Relaxed structures from a DFT study of the As vacancy at the As core of the Frank partial of vacancy type in GaAs (F-43m)

They can include metastable forms and reference structures, such as a clean host or a free molecule. Learned potentials proposed many of the starting structures, and made any amorphous part.

The defect in the dipole's cell (As307Ga308, charge +3), relaxed in r2SCAN:
615
Lattice="21.3215 -21.2769 -1.8854 20.0624 21.2769 1.9412 0 0 16.0337" pbc="T T T"
Ga 26.285 -11.042 0.022
As 26.289 -8.584 0.026
Ga 21.705 -7.753 0.05
Ga 28.531 -7.611 -0.012
As 33.072 -7.439 0.019
Ga 35.28 -6.249 0.043
As 28.505 -5.203 0.008
Ga 24.011 -4.544 0.034
As 7.992 -4.088 0.045
Ga 30.554 -3.883 0.021
As 35.283 -3.726 0.046
Ga 10.367 -3.462 0.003
Ga 3.36 -2.949 0.045
As 24.103 -2.109 0.035
Ga 29.537 -1.692 0.035
Ga 26.368 -1.222 0.016
Ga 13.054 -0.219 0.001
As 19.112 -18.337 0.101
Ga 21.499 -17.576 0.108
As 21.587 -15.114 0.081
Ga 23.942 -14.336 0.068
Ga 16.953 -14.095 0.084
As 23.969 -11.874 0.051
As 17.003 -11.627 0.078
Ga 19.352 -10.945 0.068
Ga 12.439 -10.386 0.088
As 19.379 -8.493 0.066
As 12.449 -7.925 0.105
Ga 14.816 -7.347 0.08
Ga 7.904 -6.575 0.054
As 21.707 -5.307 0.052
As 14.837 -4.903 0.089
Ga 17.191 -4.294 0.075
Ga 37.645 -2.844 0.056
As 17.216 -1.874 0.101
Ga 19.54 -1.163 0.07
As 3.506 -0.464 0.065
As 37.714 -0.349 0.056
Ga 9.464 7.596 1.756
As 9.53 10.049 1.848
As 7.361 6.206 1.945
As 14.112 7.617 1.905
As 16.315 11.021 1.941
Ga 11.685 11.35 1.895
Ga 27.46 -14.288 2.044
As 27.474 -11.785 2.037
Ga 29.672 -10.602 1.98
As 29.757 -8.144 2.012
Ga 25.149 -7.77 2.033
Ga 31.889 -6.773 2.025
As 25.148 -5.318 2.037
Ga 27.406 -4.391 2.016
As 31.886 -4.257 2.028
As 4.525 -3.818 2.042
Ga 6.914 -3.136 2.046
Ga 34.063 -2.922 2.043
As 27.73 -1.959 2.023
Ga 22.993 -1.244 2.043
As 7.199 -0.622 2.049
As 34.072 -0.298 2.043
Ga 4.828 0.327 2.041
Ga 31.882 0.995 2.032
As 22.98 1.184 2.041
Ga 25.291 1.957 2.026
As 4.971 2.829 2.033
As 32.16 3.481 2.025
Ga 34.548 4.035 2.03
As 25.301 4.367 2.021
Ga 27.65 4.936 2.02
Ga 20.794 5.306 2.031
As 34.656 6.525 2.02
As 27.728 7.373 2.007
As 20.852 7.744 1.986
Ga 30.112 7.874 2.013
Ga 23.169 8.494 1.991
Ga 16.347 8.578 1.954
As 30.13 10.336 2.007
As 23.203 10.94 1.982
Ga 25.546 11.636 1.992
Ga 18.621 11.868 1.961
As 25.597 14.09 1.986
As 18.644 14.324 1.954
Ga 20.984 15.11 1.969
As 21.051 17.57 1.966
As 22.69 -18.402 2.12
Ga 17.942 -17.486 2.103
As 25.124 -15.144 2.078
As 18.065 -15.006 2.089
Ga 20.426 -14.276 2.085
As 20.479 -11.812 2.072
As 13.548 -11.325 2.079
Ga 22.815 -11.045 2.056
Ga 15.904 -10.705 2.08
As 22.84 -8.587 2.052
As 15.921 -8.248 2.081
Ga 18.274 -7.612 2.07
As 8.973 -7.539 2.062
Ga 11.322 -6.925 2.075
As 18.29 -5.173 2.073
As 11.34 -4.431 2.091
Ga 20.61 -4.448 2.058
Ga 13.725 -3.965 2.075
As 20.681 -2.011 2.059
As 13.651 -1.539 2.094
Ga 16.058 -1.038 2.127
Ga 38.956 0.461 2.059
As 16.095 1.356 2.062
Ga 18.398 2.09 2.052
Ga 7.363 3.641 2.051
As 18.492 4.518 2.07
Ga 13.952 5.222 2.157
As 11.535 4.763 2.618
As 10.855 6.957 3.63
As 12.58 1.698 3.659
Ga 12.932 8.308 3.873
As 12.905 10.736 3.9
Ga 15.149 11.791 3.938
As 15.157 14.264 3.934
As 17.509 17.607 3.949
Ga 26.271 -11.039 4.04
As 26.282 -8.581 4.041
Ga 28.514 -7.586 4.018
As 33.076 -7.446 4.027
Ga 35.284 -6.249 4.048
As 28.496 -5.187 4.029
Ga 24.014 -4.544 4.043
Ga 30.555 -3.882 4.034
As 35.284 -3.726 4.046
Ga 3.364 -2.949 4.037
As 24.107 -2.11 4.046
Ga 29.541 -1.691 4.025
Ga 26.371 -1.223 4.04
As 3.508 -0.465 4.016
Ga 1.167 0.402 4.008
As 30.54 0.502 4.041
Ga 35.365 0.521 4.042
As 26.403 1.159 4.036
Ga 21.827 2.023 4.033
As 35.621 3.053 4.039
Ga 3.76 3.656 4.022
As 28.739 4.129 4.043
As 21.901 4.457 4.035
Ga 31.131 4.483 4.041
Ga 24.215 5.2 4.037
As 31.214 6.946 4.022
Ga 33.583 7.487 4.026
As 24.274 7.632 3.999
As 17.468 7.793 3.976
Ga 26.617 8.29 3.988
Ga 19.762 8.598 3.99
As 26.65 10.727 3.99
As 19.765 11.045 3.972
Ga 29.026 11.273 4.004
Ga 22.09 11.812 3.982
As 22.135 14.267 3.975
Ga 24.488 14.987 3.989
Ga 17.478 15.141 3.953
Ga 19.878 18.407 3.964
As 19.974 20.884 3.96
As 19.111 -18.34 4.111
Ga 21.497 -17.582 4.119
As 21.583 -15.118 4.093
Ga 23.936 -14.341 4.081
Ga 16.949 -14.101 4.09
As 23.96 -11.877 4.064
As 17.001 -11.632 4.081
Ga 19.35 -10.948 4.076
Ga 12.444 -10.379 4.067
As 19.379 -8.496 4.071
As 12.449 -7.92 4.053
Ga 21.705 -7.755 4.058
Ga 14.812 -7.334 4.08
Ga 7.863 -6.63 4.068
As 21.711 -5.309 4.058
As 14.827 -4.884 4.078
Ga 17.19 -4.315 4.083
As 7.902 -4.16 4.073
Ga 37.646 -2.842 4.064
As 17.241 -1.897 4.082
Ga 19.557 -1.16 4.058
As 37.714 -0.347 4.06
As 19.516 1.27 4.063
Ga 14.929 2.137 4.061
As 8.527 2.637 4.103
Ga 17.397 5.362 4.075
Ga 10.266 -3.636 4.196
Ga 12.659 -0.627 4.205
Ga 8.255 0.114 4.191
As 15.116 4.526 4.153
Ga 10.926 3.273 4.476
As 10.336 -1.226 4.849
Ga 28.62 1.835 4.796
Ga 9.538 7.41 5.708
As 9.583 9.931 5.806
Ga 29.707 -10.664 5.943
As 7.371 6.152 5.914
As 14.107 7.662 5.908
Ga 11.689 11.338 5.895
Ga 27.489 -14.31 6.039
As 27.487 -11.805 6.031
As 29.773 -8.19 6
Ga 25.146 -7.766 6.045
Ga 31.892 -6.785 6.032
As 25.149 -5.315 6.048
Ga 27.407 -4.384 6.038
As 31.888 -4.264 6.039
As 27.749 -1.955 6.038
Ga 22.98 -1.253 6.048
Ga 31.939 0.876 6.043
As 22.931 1.175 6.033
Ga 25.216 1.92 6.024
As 4.962 2.821 6.041
As 32.157 3.418 6.034
Ga 34.532 4.026 6.041
As 25.338 4.351 6.024
Ga 27.673 5.069 6.023
Ga 20.81 5.303 6.045
As 34.651 6.517 6.034
As 27.713 7.47 6.012
As 20.865 7.743 6.001
Ga 30.114 7.893 6.018
Ga 23.178 8.491 6.004
Ga 16.355 8.596 5.972
As 30.134 10.351 6.012
As 23.195 10.931 5.991
As 16.322 11.037 5.953
Ga 25.539 11.596 6.001
Ga 18.629 11.879 5.971
As 25.567 14.047 5.997
As 18.647 14.333 5.962
Ga 20.988 15.114 5.974
As 21.055 17.573 5.968
As 22.691 -18.405 6.131
Ga 17.939 -17.487 6.11
As 25.137 -15.149 6.082
As 18.061 -15.006 6.097
Ga 20.422 -14.277 6.093
As 20.477 -11.813 6.08
As 13.535 -11.305 6.086
Ga 22.81 -11.044 6.067
Ga 15.899 -10.717 6.081
As 22.839 -8.587 6.062
As 15.917 -8.266 6.072
As 8.972 -7.568 6.072
Ga 18.271 -7.628 6.077
Ga 11.36 -7.093 6.089
As 18.291 -5.193 6.077
As 11.408 -4.667 6.098
Ga 20.608 -4.458 6.062
Ga 13.742 -4.005 6.103
As 4.462 -3.855 6.053
Ga 6.824 -3.189 6.073
Ga 34.078 -2.943 6.053
As 20.667 -2.023 6.062
As 13.838 -1.558 6.141
Ga 16.193 -1.032 6.102
As 6.896 -0.667 6.091
As 34.131 -0.331 6.053
Ga 4.654 0.335 6.057
Ga 38.963 0.456 6.068
As 16.055 1.374 6.111
Ga 18.392 2.114 6.075
Ga 7.384 3.597 6.061
As 18.504 4.541 6.078
Ga 13.983 5.267 6.163
As 11.585 4.681 6.581
Ga 28.617 1.836 7.269
As 10.323 -1.229 7.37
As 10.869 6.885 7.648
Ga 12.928 8.304 7.888
As 12.898 10.734 7.91
Ga 15.146 11.796 7.949
As 15.156 14.27 7.945
Ga 26.284 -11.044 8.037
As 26.288 -8.586 8.044
Ga 28.535 -7.621 8.016
As 33.076 -7.46 8.038
As 28.508 -5.211 8.034
Ga 30.555 -3.887 8.044
Ga 10.267 -3.657 8.009
As 24.113 -2.108 8.047
Ga 26.373 -1.216 8.031
Ga 8.245 0.1 8.013
As 30.534 0.503 8.041
As 26.399 1.165 8.021
As 19.574 1.261 8.043
Ga 21.872 2.022 8.048
As 35.62 3.049 8.046
Ga 3.763 3.651 8.029
As 28.734 4.132 8.012
As 21.92 4.456 8.043
Ga 31.128 4.485 8.021
Ga 24.228 5.199 8.015
As 31.211 6.947 8.023
Ga 33.576 7.501 8.031
As 24.274 7.629 8.014
As 17.465 7.793 7.992
Ga 26.616 8.28 8.035
Ga 19.761 8.594 8
As 26.641 10.713 8.017
As 19.758 11.04 7.982
Ga 29.015 11.253 8.018
Ga 22.082 11.799 7.994
As 22.113 14.251 7.985
Ga 24.46 14.956 7.996
Ga 17.48 15.145 7.964
As 17.513 17.612 7.958
Ga 19.887 18.411 7.972
As 19.999 20.887 7.968
As 19.108 -18.339 8.118
Ga 21.494 -17.578 8.124
As 21.585 -15.115 8.097
Ga 23.941 -14.337 8.082
Ga 16.949 -14.097 8.099
As 23.968 -11.874 8.068
As 16.999 -11.629 8.089
Ga 19.35 -10.952 8.084
Ga 12.434 -10.397 8.106
As 19.38 -8.502 8.078
As 12.444 -7.94 8.122
Ga 21.703 -7.757 8.066
Ga 14.817 -7.388 8.081
Ga 7.86 -6.646 8.073
Ga 35.283 -6.257 8.066
As 21.711 -5.311 8.064
As 14.846 -4.953 8.078
Ga 24.012 -4.543 8.051
Ga 17.198 -4.335 8.084
As 7.901 -4.181 8.068
As 35.285 -3.732 8.066
Ga 3.352 -2.961 8.061
Ga 37.646 -2.846 8.076
As 17.258 -1.915 8.098
Ga 29.542 -1.694 8.056
Ga 19.574 -1.171 8.079
Ga 12.63 -0.719 8.114
As 3.491 -0.476 8.082
As 37.714 -0.351 8.074
Ga 1.157 0.399 8.053
Ga 35.365 0.518 8.067
As 8.556 2.629 8.105
Ga 17.407 5.362 8.089
Ga 15.018 2.154 8.2
As 15.108 4.547 8.169
Ga 10.925 3.405 8.554
As 12.669 1.626 8.957
Ga 9.521 7.392 9.732
As 9.586 9.912 9.805
As 7.369 6.122 9.921
As 14.093 7.673 9.93
Ga 11.691 11.319 9.915
Ga 27.481 -14.305 10.036
As 27.489 -11.806 10.034
Ga 29.727 -10.701 9.968
As 29.781 -8.218 10.012
Ga 25.147 -7.77 10.049
Ga 31.893 -6.8 10.044
Ga 27.403 -4.388 10.033
As 31.89 -4.277 10.046
As 27.725 -1.956 10.042
Ga 31.879 0.996 10.049
Ga 25.303 1.959 10.041
As 4.971 2.801 10.045
As 32.157 3.481 10.042
Ga 34.545 4.036 10.047
As 25.3 4.368 10.041
Ga 27.649 4.933 10.039
Ga 20.828 5.31 10.049
As 34.652 6.525 10.037
As 27.726 7.369 10.025
As 20.854 7.746 10.016
Ga 30.109 7.87 10.03
Ga 23.168 8.486 10.017
Ga 16.348 8.594 9.988
As 30.125 10.329 10.025
As 23.19 10.927 10.003
As 16.315 11.034 9.964
Ga 25.529 11.607 10.011
Ga 18.622 11.874 9.982
As 25.559 14.051 10.004
As 18.641 14.328 9.974
Ga 20.981 15.108 9.988
As 21.045 17.567 9.985
As 22.687 -18.406 10.131
Ga 17.941 -17.485 10.119
As 25.134 -15.151 10.08
As 18.064 -15.005 10.105
Ga 20.426 -14.276 10.102
As 20.478 -11.812 10.09
As 13.545 -11.327 10.1
Ga 22.814 -11.045 10.073
Ga 15.904 -10.717 10.096
As 22.837 -8.587 10.07
As 15.924 -8.267 10.093
As 8.96 -7.56 10.086
Ga 18.277 -7.632 10.084
Ga 11.31 -6.956 10.102
As 25.146 -5.318 10.054
As 18.304 -5.197 10.082
As 11.32 -4.468 10.122
Ga 20.618 -4.457 10.07
Ga 13.731 -4.129 10.086
As 4.497 -3.844 10.066
Ga 6.883 -3.195 10.085
Ga 34.062 -2.93 10.062
As 20.707 -2.021 10.066
As 13.718 -1.723 10.088
Ga 23.012 -1.245 10.055
Ga 16.103 -1.086 10.083
As 7.148 -0.695 10.104
As 34.069 -0.302 10.061
Ga 4.8 0.3 10.067
Ga 38.953 0.458 10.079
As 22.998 1.183 10.052
As 16.261 1.311 10.081
Ga 18.536 2.102 10.065
Ga 7.379 3.553 10.074
As 18.534 4.53 10.077
Ga 13.988 5.285 10.198
As 11.577 4.733 10.671
As 12.733 1.541 11.446
As 10.836 6.89 11.691
Ga 12.907 8.277 11.927
As 12.894 10.71 11.935
Ga 26.285 -11.049 12.044
As 26.287 -8.588 12.049
Ga 28.526 -7.609 12.008
As 28.502 -5.203 12.03
Ga 30.553 -3.885 12.043
Ga 29.536 -1.694 12.034
Ga 1.165 0.398 12.031
Ga 15.081 2.124 12.016
Ga 3.755 3.65 12.029
As 31.212 6.944 12.04
Ga 33.58 7.486 12.046
As 24.274 7.627 12.023
As 17.441 7.782 12.011
Ga 26.616 8.283 12.009
Ga 19.74 8.591 12.018
As 26.644 10.717 12.01
As 19.751 11.036 11.995
Ga 29.02 11.257 12.026
Ga 15.139 11.773 11.968
Ga 22.077 11.799 12.004
As 15.153 14.25 11.959
As 22.118 14.253 11.996
Ga 24.47 14.964 12.011
Ga 17.473 15.131 11.977
As 17.506 17.6 11.971
Ga 19.875 18.401 11.985
As 19.971 20.878 11.983
As 19.112 -18.338 12.126
Ga 21.5 -17.58 12.133
As 21.59 -15.117 12.106
Ga 23.947 -14.342 12.09
Ga 16.949 -14.1 12.109
As 23.969 -11.878 12.074
As 17 -11.631 12.103
Ga 19.35 -10.948 12.095
Ga 12.441 -10.379 12.091
As 19.378 -8.497 12.094
As 12.449 -7.919 12.084
Ga 21.703 -7.755 12.076
As 33.077 -7.468 12.05
Ga 14.822 -7.372 12.103
Ga 7.867 -6.626 12.093
Ga 35.28 -6.26 12.071
As 21.709 -5.309 12.079
As 14.849 -4.937 12.105
Ga 24.011 -4.544 12.061
Ga 17.205 -4.338 12.083
As 7.914 -4.154 12.11
As 35.283 -3.733 12.065
Ga 3.355 -2.962 12.065
Ga 37.643 -2.846 12.083
As 24.103 -2.11 12.069
As 17.281 -1.923 12.052
Ga 19.587 -1.17 12.057
Ga 26.367 -1.222 12.059
Ga 12.717 -0.796 12.126
As 3.504 -0.478 12.05
As 37.711 -0.35 12.079
As 30.536 0.5 12.058
Ga 35.363 0.521 12.058
As 26.397 1.159 12.06
As 19.573 1.26 12.088
Ga 21.869 2.022 12.055
As 8.546 2.609 12.117
As 35.62 3.053 12.055
As 28.736 4.125 12.062
As 15.165 4.513 12.145
As 21.905 4.455 12.064
Ga 31.128 4.482 12.059
Ga 24.216 5.198 12.062
Ga 17.431 5.353 12.084
Ga 10.278 -3.61 12.243
Ga 8.257 0.107 12.204
Ga 10.997 3.122 12.409
Ga 28.615 1.831 12.817
As 10.382 -1.174 12.88
Ga 9.545 7.314 13.823
As 9.607 9.859 13.835
Ga 29.709 -10.659 13.948
As 7.342 6.145 13.924
Ga 11.69 11.306 13.94
As 27.488 -11.8 14.045
As 29.772 -8.184 14.002
Ga 31.888 -6.779 14.042
Ga 27.408 -4.392 14.04
As 31.886 -4.258 14.05
As 27.745 -1.961 14.05
As 4.948 2.822 14.041
As 25.336 4.348 14.049
Ga 27.671 5.067 14.045
As 13.99 7.493 13.961
As 27.715 7.467 14.033
As 20.855 7.734 14.018
Ga 30.114 7.89 14.038
Ga 16.246 8.502 14.007
Ga 23.17 8.488 14.023
As 30.133 10.347 14.034
As 23.192 10.928 14.01
As 16.283 10.967 13.979
Ga 25.537 11.596 14.02
Ga 18.592 11.84 13.995
As 25.569 14.048 14.018
As 18.629 14.303 13.984
Ga 20.972 15.096 13.997
As 21.045 17.559 13.991
As 22.693 -18.402 14.145
Ga 17.943 -17.485 14.127
As 25.136 -15.144 14.099
As 18.066 -15.004 14.114
Ga 20.428 -14.275 14.108
Ga 27.485 -14.304 14.068
As 20.481 -11.811 14.098
As 13.538 -11.304 14.106
Ga 22.817 -11.045 14.081
Ga 15.902 -10.714 14.108
As 22.841 -8.587 14.078
As 15.918 -8.262 14.111
Ga 25.15 -7.771 14.057
As 8.983 -7.554 14.094
Ga 18.27 -7.618 14.099
Ga 11.363 -7.058 14.117
As 25.149 -5.319 14.062
As 18.285 -5.181 14.104
As 11.424 -4.622 14.141
Ga 20.604 -4.453 14.083
Ga 13.765 -4.011 14.108
As 4.48 -3.842 14.076
Ga 6.847 -3.148 14.106
Ga 34.077 -2.94 14.067
As 20.656 -2.019 14.09
As 13.891 -1.581 14.112
Ga 22.972 -1.253 14.071
Ga 16.233 -1.051 14.05
As 6.952 -0.624 14.148
As 34.13 -0.33 14.069
Ga 4.681 0.338 14.076
Ga 38.963 0.458 14.085
Ga 31.938 0.875 14.059
As 22.929 1.175 14.072
As 16.097 1.35 14.088
Ga 25.214 1.917 14.055
Ga 18.411 2.105 14.075
As 32.157 3.417 14.051
Ga 7.357 3.605 14.075
Ga 34.532 4.026 14.058
As 18.487 4.527 14.11
Ga 13.869 5.039 14.145
Ga 20.793 5.296 14.073
As 34.652 6.517 14.051
As 12.145 3.332 14.523
Ga 28.616 1.835 15.29
As 10.582 -0.977 15.417
As 10.714 6.833 15.864
As 12.879 10.658 15.947
Ga 8.399 0.226 16.011
As 26.399 1.16 16.046
Ga 3.765 3.658 16.043
As 28.737 4.131 16.031
Ga 31.13 4.484 16.039
Ga 24.218 5.198 16.036
As 31.214 6.947 16.041
Ga 33.579 7.502 16.049
As 24.276 7.629 16.029
As 17.411 7.699 16
Ga 12.838 8.194 15.955
Ga 19.712 8.549 16.008
As 26.646 10.721 16.034
As 19.739 11.006 15.998
Ga 29.02 11.264 16.038
Ga 15.117 11.759 15.97
Ga 22.068 11.786 16.01
As 15.145 14.245 15.965
As 22.114 14.244 16.004
Ga 24.465 14.966 16.016
Ga 17.468 15.131 15.981
As 17.507 17.602 15.976
Ga 19.881 18.406 15.991
As 19.996 20.884 15.988
Ga 1.166 0.403 16.066
As 30.535 0.503 16.058
Ga 35.366 0.52 16.082
As 19.53 1.268 16.085
Ga 14.663 1.803 16.083
Ga 21.837 2.02 16.08
As 8.576 2.844 16.107
As 35.623 3.051 16.062
As 21.908 4.454 16.069
Ga 17.279 5.24 16.123
Ga 26.617 8.285 16.052
Ga 10.709 4.344 16.23
As 14.984 4.296 16.185
